Calculated properties

At the r²SCAN+rVV10 level, Cs4Si4Te3Se7 [Cc, No. 9] shows a phononic thermal conductivity κph parallel to the crystallographic a axis at room temperature from the BTE at the r2SCAN level of 0.26 W/m-K, a b-axis κl at room temperature obtained by solving the BTE with the r²SCAN functional of 0.23 W/m-K, a κL,c(300 K) from DFT (r2SCAN) + phonon BTE of 0.26 W/m-K, a Λ50 at room temperature (phonon BTE, r2SCAN) of 11.5 nm, an isotopically pure average lattice thermal conductivity at room temperature (r2SCAN, BTE) of 0.24 W/m-K and a four-phonon scattering rate of heat-carrying phonons normalized to their total rate at room temperature (Boltzmann equation, r2SCAN functional) of 16.3 %.